Simulation summary

HSE06 ΔSCF on r²SCAN+rVV10 geometries run on (OH + H)/Si(100)-(2×1) (one pair per dimer, all OH on one side of the row), C atom (in C12H33HfN4; bonded to 3 H and N; one of 4 alike) of reacted Hf(NEtMe)4 (turned into C12H33HfN4 (with H from the slab, on O)), adsorbed at an areal density of 0.42/nm² (remark: not checked against measurements; the surface is metastable, as it has a lower form; other products may be lower) finished: core-level C 1s binding-energy shift (relative to C bonded to 3 H and N in gaseous Hf(NEtMe)4, a mean over 4 such atoms) = -1.31 eV
RPBE ΔSCF on r²SCAN+rVV10 geometries run on TiN(111), with a full layer of NH in the places of the next N, C atom (in C5H5Mg; bonded to H, 2 C and Mg; one of 5 alike) of the adsorbed product of the step N-H* + MgCp2 → N-Mg(C5H5)* + CpH, coverage 1.08 per nm² (remark: not checked against measurements; an idealized termination; the product may have lower forms; the hole is probably overscreened in this small cell) finished: core-level C 1s binding-energy shift (relative to C bonded to H, 2 C and Mg in gaseous MgCp2, after adding the adsorbate-free surface's work function) = -2.47 eV
PBEsol ΔSCF on r²SCAN+rVV10 geometries run on clean Mo(110), C atom (bonded to 3 C, and to Mo of the surface) of intact adsorbed (2,4-dimethylpentadienyl)(ethylcyclopentadienyl)ruthenium, adsorbed at an areal density of 0.89/nm² (remark: not checked against measurements; partly dissociated, with a bond stretched by over 18%) finished: core-level C 1s binding-energy shift (relative to C bonded to 3 C and Ru in gaseous Ru(EtCp)(dmpd), 1.43, 1.43, 1.51 and 2.15 Å from its heavy neighbours, after adding the adsorbate-free surface's work function) = -1.34 eV
PBEsol ΔSCF on r²SCAN+rVV10 geometries run on amorphous Al2O3 bearing 7.2 OH groups per square nanometer, C atom (bonded to 3 H and C; one of 2 alike) of intact adsorbed Hf(MeCp)2Me(OMe), adsorbed at an areal density of 0.45/nm² (remark: not checked against measurements; one small patch, and a learned potential made the glass; the surface is metastable, as it has a lower form; a bond of the surface opens) finished: core-level C 1s binding-energy shift (relative to C bonded to 3 H and C in gaseous Hf(MeCp)2Me(OMe)) = -0.52 eV
PBEsol ΔSCF on r²SCAN+rVV10 geometries run on fluorinated m-HfO2(001) with 7.6 bridging F/nm², C atom (bonded to 3 H and C; C-C 1.53 Å) of intact adsorbed ZnEt2, adsorbed at an areal density of 0.95/nm² (remark: not checked against measurements; one of several forms of this termination; the surface is metastable, as it has a lower form) finished: core-level C 1s binding-energy shift (relative to C bonded to 3 H and C in gaseous ZnEt2) = -0.34 eV
PBEsol ΔSCF on r²SCAN+rVV10 geometries run on clean C54 TiSi2(001) surface, C atom (bonded to H, C and 2 Co, and to Ti of the surface) of intact adsorbed dicobalt hexacarbonyl tert-butylacetylene, adsorbed at an areal density of 0.64/nm² (remark: not checked against measurements; the thin slab distorts; the surface is metastable, as it has a lower form; partly dissociated, with a bond stretched by over 18%) finished: core-level C 1s binding-energy shift (relative to C bonded to H, C and 2 Co in gaseous CCTBA, after adding the adsorbate-free surface's work function) = -2.79 eV
RPBE ΔSCF on r²SCAN+rVV10 geometries run on clean W(110), C atom (bonded to O and Ru, and to 3 W of the surface; one of 2 alike) of intact adsorbed tricarbonyl(1,3-cyclohexadiene)ruthenium, adsorbed at an areal density of 0.88/nm² (remark: not checked against measurements; partly dissociated, with a bond stretched by over 18%) finished: core-level C 1s binding-energy shift (relative to C bonded to O and Ru in gaseous Ru(chd)(CO)3, after adding the adsorbate-free surface's work function) = -3.36 eV
PBEsol ΔSCF on r²SCAN+rVV10 geometries run on hydroxylated wurtzite ZnO(0001), with 5.6 bridging OH per nm², C atom (bonded to 3 H and Si; one of 2 alike) of intact adsorbed SiMe2(NMe2)2, coverage 0.92 per nm² (remark: not checked against measurements; the slab has an unscreened polarization field; a bond of the surface opens) finished: core-level C 1s binding-energy shift (relative to C bonded to 3 H and Si in gaseous SiMe2(NMe2)2) = -2.60 eV
r²SCAN ΔSCF on r²SCAN+rVV10 geometries run on clean Co(0001), C atom (bonded to 3 H and C; 3.4 Å above the adsorbate-free surface's top heavy atom) of intact adsorbed AlEt3, adsorbed at an areal density of 1.19/nm² (remark: not checked against measurements; partly dissociated, with a bond stretched by over 18%; at best metastable, as a reacted form is lower) finished: core-level C 1s binding-energy shift (relative to C bonded to 3 H and C in gaseous AlEt3, after adding the adsorbate-free surface's work function) = -0.84 eV, initial-state part of the C 1s shift (relative to C bonded to 3 H and C in gaseous AlEt3, after adding the adsorbate-free surface's work function) = 1.22 eV, final-state (screening) part of the C 1s shift (relative to C bonded to 3 H and C in gaseous AlEt3, after adding the adsorbate-free surface's work function) = -2.06 eV
r²SCAN ΔSCF on r²SCAN+rVV10 geometries run on amorphous SiO2 bearing 4.1 OH groups per square nanometer, C atom (in a molecule with no bond to the surface; bonded to H and 2 C; one of 3 alike) of intact adsorbed pyridine, adsorbed at an areal density of 0.69/nm² (remark: not checked against measurements; one small patch, and a learned potential made the glass; the surface is metastable, as it has a lower form) finished: core-level C 1s binding-energy shift (relative to C bonded to H and 2 C in gaseous pyridine, a mean over 3 such atoms) = -0.24 eV, initial-state part of the C 1s shift (relative to C bonded to H and 2 C in gaseous pyridine, a mean over 3 such atoms) = 0.45 eV, final-state (screening) part of the C 1s shift (relative to C bonded to H and 2 C in gaseous pyridine, a mean over 3 such atoms) = -0.69 eV
HSE06 ΔSCF on r²SCAN+rVV10 geometries run on anatase TiO2(001) hydroxylated to 4.7 terminal OH groups/nm², C atom (in C7H18NSi, which has no bond to the surface; bonded to 2 H and 2 C; one of 2 alike) of reacted trimethyl(pyrrolidino)silane (turned into C7H18NSi (with H from the slab, with no bond to the surface)), adsorbed at an areal density of 0.78/nm² (remark: not checked against measurements; the real surface's full reconstruction is left out; other products may be lower) finished: core-level C 1s binding-energy shift (relative to C bonded to 2 H and 2 C in gaseous SiMe3(NC4H8)) = 0.59 eV
HSE06 ΔSCF on r²SCAN+rVV10 geometries run on (10-10) surface of β-Si3N4 with NH2 and NH coverages of 4.5 and 4.5 nm⁻², C atom (bonded to 3 H and N; one of 8 alike) of intact adsorbed Hf(NMe2)4, adsorbed at an areal density of 0.76/nm² (remark: not checked against measurements) finished: core-level C 1s binding-energy shift (relative to C bonded to 3 H and N in gaseous Hf(NMe2)4, a mean over 8 such atoms) = -1.96 eV
r²SCAN ΔSCF run on 4H-SiC (P63mc), Al on Si's site next to P on Si's site, 4H polytype, charge 0, on the Si site with 4 C at 1.88 to 1.89 Å, atom: C with 1 P at 1.77 Å, 2 Si at 1.88 to 1.89 Å and 1 Al at 2.01 Å, 1.8 Å from the defect (remark: such values missed their lab check) finished: core-level C 1s binding-energy shift (relative to the same site in the perfect crystal) = 0.15 eV, core-level C 1s binding-energy shift (relative to the mean over C's sites in the perfect crystal) = 0.12 eV, initial-state part of the C 1s shift (relative to the same site in the perfect crystal) = 0.16 eV, final-state (screening) part of the C 1s shift (relative to the same site in the perfect crystal) = -0.01 eV
RPBE ΔSCF on r²SCAN+rVV10 geometries run on clean NiAl(110), C atom (bonded to O and 2 C, and to Ni of the surface; one of 2 alike) of intact adsorbed hexafluoroacetylacetone (enol), adsorbed at an areal density of 1.08/nm² (remark: not checked against measurements) finished: core-level C 1s binding-energy shift (relative to C bonded to O and 2 C in gaseous Hhfac, a mean over 2 such atoms, after adding the adsorbate-free surface's work function) = -3.59 eV
HSE06 ΔSCF on r²SCAN+rVV10 geometries run on amorphous Ta2O5 bearing 4.7 OH groups per square nanometer, C atom (in C8H20N2OTa; bonded to 3 H and C; C-C 1.52 Å) of the adsorbed product of the step O-Ta(NtBu)(NEt2)2* + H2O → O-Ta(NtBu)(NEt2)(OH)* + HNEt2 (earlier: Ta(NtBu)(NEt2)3 binds at O-H and loses NEt2 as HNEt2), adsorbed at an areal density of 0.79/nm² (remark: not checked against measurements; one small patch, and a learned potential made the glass; the surface is metastable, as it has a lower form; the product may have lower forms) finished: core-level C 1s binding-energy shift (relative to C bonded to 3 H and C in gaseous Ta(NtBu)(NEt2)3, C-C 1.53 Å) = 0.05 eV
PBEsol ΔSCF on r²SCAN+rVV10 geometries run on clean Cu(111), C atom (bonded to 3 H and O; one of 4 alike) of intact adsorbed Ge(OMe)4, adsorbed at an areal density of 1.14/nm² (remark: not checked against measurements; at best metastable, as a reacted form is lower; the hole is probably overscreened in this small cell; a charge-transfer final state, so the main line may lie higher) finished: core-level C 1s binding-energy shift (relative to C bonded to 3 H and O in gaseous Ge(OMe)4, after adding the adsorbate-free surface's work function) = -1.13 eV
HSE06 ΔSCF on r²SCAN+rVV10 geometries run on bare (010) β-Ga2O3, C atom (in C4H10Ga; bonded to 3 H and C; 3.0 Å above the adsorbate-free surface's top heavy atom) of reacted GaEt3 (split into C4H10Ga (on O) and C2H5 (on Ga)), adsorbed at an areal density of 0.73/nm² (remark: not checked against measurements; the surface is metastable, as it has a lower form; other products may be lower) finished: core-level C 1s binding-energy shift (relative to C bonded to 3 H and C in gaseous GaEt3) = 0.41 eV
PBEsol ΔSCF on r²SCAN+rVV10 geometries run on clean Cu2O(111), C atom (bonded to 3 H and C; one of 2 alike) of intact adsorbed Ru(EtCp)2, adsorbed at an areal density of 0.81/nm² (remark: not checked against measurements; another termination may be more stable; the surface is metastable, as it has a lower form) finished: core-level C 1s binding-energy shift (relative to C bonded to 3 H and C in gaseous Ru(EtCp)2) = -0.41 eV
r²SCAN ΔSCF on r²SCAN+rVV10 geometries run on Ir(111) with one fcc-bound O atom per four top-layer Ir atoms (2×2 periodicity), C atom (bonded to 3 H and N; one of 6 alike) of intact adsorbed SiH(NMe2)3, adsorbed at an areal density of 0.98/nm² (remark: not checked against measurements; at best metastable, as a reacted form is lower) finished: core-level C 1s binding-energy shift (relative to C bonded to 3 H and N in gaseous SiH(NMe2)3, after adding the adsorbate-free surface's work function) = -0.23 eV
r²SCAN ΔSCF on r²SCAN+rVV10 geometries run on clean Al(111), C atom (in C3NiO3; bonded to O and Ni; one of 3 alike) of the adsorbed product of the step Ni(CO)4 → Ni(CO)3* + CO*, adsorbed at an areal density of 0.91/nm² (remark: not checked against measurements; the product may have lower forms) finished: core-level C 1s binding-energy shift (relative to C bonded to O and Ni in gaseous Ni(CO)4, after adding the adsorbate-free surface's work function) = -3.46 eV, initial-state part of the C 1s shift (relative to C bonded to O and Ni in gaseous Ni(CO)4, after adding the adsorbate-free surface's work function) = -0.12 eV, final-state (screening) part of the C 1s shift (relative to C bonded to O and Ni in gaseous Ni(CO)4, after adding the adsorbate-free surface's work function) = -3.34 eV
PBEsol ΔSCF on r²SCAN+rVV10 geometries run on clean AlN(10-10), C atom (bonded to 2 H and 2 C; one of 2 alike) of intact adsorbed Ru(EtCp)2, adsorbed at an areal density of 0.59/nm² (remark: not checked against measurements; partly dissociated, with a bond stretched by over 18%) finished: core-level C 1s binding-energy shift (relative to C bonded to 2 H and 2 C in gaseous Ru(EtCp)2) = -0.16 eV
PBEsol ΔSCF on r²SCAN+rVV10 geometries run on Ge(100)-(2×1), with one H on each dimer atom, C atom (in C6H14N; bonded to 3 H and C; one of 4 alike) of the adsorbed product of the step Ge-H* + SiH3(NiPr2) → Ge-NiPr2* + SiH4, coverage 0.78 per nm² (remark: not checked against measurements; the product may have lower forms) finished: core-level C 1s binding-energy shift (relative to C bonded to 3 H and C in gaseous SiH3(NiPr2)) = -1.28 eV
PBEsol ΔSCF on r²SCAN geometries run on cubic diamond (C), substitutional Be dopant neighboring the H interstitial (Be_C–H_i), charge -1, atom: C with 3 C at 1.51 Å and 1 Be at 1.59 Å, 1.6 Å from the defect (remark: such values missed their lab check; one k-point can split like atoms by about 0.3 eV) finished: core-level C 1s binding-energy shift (relative to the perfect crystal) = -3.06 eV
RPBE ΔSCF on r²SCAN+rVV10 geometries run on bare NiSi (010) substrate (Pnma axes, b < a, c), C atom (bonded to 3 H and N; one of 4 alike) of intact adsorbed Zr(NEtMe)4, adsorbed at an areal density of 0.44/nm² (remark: not checked against measurements; the thin slab distorts; the surface is metastable, as it has a lower form; partly dissociated, with a bond stretched by over 18%) finished: core-level C 1s binding-energy shift (relative to C bonded to 3 H and N in gaseous Zr(NEtMe)4, a mean over 4 such atoms, after adding the adsorbate-free surface's work function) = -0.86 eV
HSE06 ΔSCF on r²SCAN+rVV10 geometries run on clean GaAs(110), C atom (bonded to 3 H and Al; one of 2 alike) of intact adsorbed AlMe3, adsorbed at an areal density of 0.74/nm² (remark: not checked against measurements) finished: core-level C 1s binding-energy shift (relative to C bonded to 3 H and Al in gaseous AlMe3) = -1.01 eV
r²SCAN ΔSCF on r²SCAN+rVV10 geometries run on CoSi2(111) (bare, Si-Co-Si termination), C atom (bonded to H and 2 C; one of 4 alike) of intact adsorbed ZrCp(NMe2)3, adsorbed at an areal density of 0.91/nm² (remark: not checked against measurements; partly dissociated, with a bond stretched by over 18%; the hole is probably overscreened in this small cell; a charge-transfer final state, so the main line may lie higher) finished: core-level C 1s binding-energy shift (relative to C bonded to H, 2 C and Zr in gaseous ZrCp(NMe2)3, after adding the adsorbate-free surface's work function) = -0.69 eV, final-state (screening) part of the C 1s shift (relative to C bonded to H, 2 C and Zr in gaseous ZrCp(NMe2)3, after adding the adsorbate-free surface's work function) = -1.28 eV
r²SCAN ΔSCF on HSE06 geometries run on SiO2 on the polar planes of SiC (4H polytype), C atom (bonded to 4 Si at 1.87 to 1.88 Å; 3.2 Å from the defect's centre; 3.8 Å into the 4H-SiC from the interface at the Si face (0001) of 4H-SiC) at a C vacancy (charge 0; 6.4 Å into the 4H-SiC from the interface at the Si face (0001) of 4H-SiC) in a stack (remark: atoms' shifts narrowly missed their lab check; one small model of the interface) finished: core-level C 1s binding-energy shift (relative to the mean line inside the 4H-SiC without the defect) = -0.11 eV
PBEsol ΔSCF on r²SCAN+rVV10 geometries run on clean, distorted cubic TaN(100) surface, C atom (bonded to 2 O and C, and to Ta of the surface) of intact adsorbed CF3COOH, adsorbed at an areal density of 0.65/nm² (remark: not checked against measurements; the thin slab distorts; the surface is metastable, as it has a lower form; the slab is probably too thin, so it may be 0.4 eV off) finished: core-level C 1s binding-energy shift (relative to C bonded to 2 O and C in gaseous CF3COOH, after adding the adsorbate-free surface's work function) = -5.86 eV
HSE06 ΔSCF on r²SCAN+rVV10 geometries run on hydroxylated m-ZrO2(001) at a bridging OH coverage of 7.5 nm⁻², C atom (in C5H7O2; bonded to 3 H and C; one of 2 alike) of reacted acetylacetone (enol) (split into C5H7O2 (on Zr) and H (on O)), adsorbed at an areal density of 0.93/nm² (remark: not checked against measurements; other products may be lower) finished: core-level C 1s binding-energy shift (relative to C bonded to 3 H and C in gaseous Hacac, a mean over 2 such atoms) = -1.23 eV
r²SCAN ΔSCF on r²SCAN+rVV10 geometries run on GaN(10-10), with one F on each top Ga and one H on each top N, C atom (in C3H9Si; bonded to 3 H and Si; one of 3 alike) of reacted SiMe3Cl (split into C3H9FSi (with F from the slab, with no bond to the surface) and Cl (on Ga)), adsorbed at an areal density of 1.01/nm² (remark: not checked against measurements; other products may be lower) finished: core-level C 1s binding-energy shift (relative to C bonded to 3 H and Si in gaseous SiMe3Cl) = -0.26 eV, initial-state part of the C 1s shift (relative to C bonded to 3 H and Si in gaseous SiMe3Cl) = 0.56 eV, final-state (screening) part of the C 1s shift (relative to C bonded to 3 H and Si in gaseous SiMe3Cl) = -0.82 eV
HSE06 ΔSCF on r²SCAN+rVV10 geometries run on hydroxylated hexagonal La2O3(0001) (10.0 OH/nm²), C atom (in C12H29N3Ta; bonded to 3 H and C; one of 7 alike) of the adsorbed product of the step O-H* + Ta(NtBu)(NEt2)3 → O-Ta(NtBu)(NEt2)2* + HNEt2, adsorbed at an areal density of 0.83/nm² (remark: not checked against measurements; one of several forms of this termination; the surface is metastable, as it has a lower form; the product may have lower forms; a little less sure, as it converged slowly) finished: core-level C 1s binding-energy shift (relative to C bonded to 3 H and C in gaseous Ta(NtBu)(NEt2)3, C-C 1.53 Å) = -1.36 eV
r²SCAN ΔSCF on r²SCAN+rVV10 geometries run on clean RuAl(110), C atom (in C14H17Ru; bonded to 2 C and Ru, and to Ru of the surface) of reacted Ru(EtCp)2 (split into C14H17Ru (on Al and Ru) and H (on Ru)), adsorbed at an areal density of 1.00/nm² (remark: not checked against measurements; other products may be lower) finished: core-level C 1s binding-energy shift (relative to C bonded to H, 2 C and Ru in gaseous Ru(EtCp)2, the higher in binding energy of 2 such, after adding the adsorbate-free surface's work function) = -0.77 eV, initial-state part of the C 1s shift (relative to C bonded to H, 2 C and Ru in gaseous Ru(EtCp)2, the higher in binding energy of 2 such, after adding the adsorbate-free surface's work function) = 1.85 eV, final-state (screening) part of the C 1s shift (relative to C bonded to H, 2 C and Ru in gaseous Ru(EtCp)2, the higher in binding energy of 2 such, after adding the adsorbate-free surface's work function) = -2.62 eV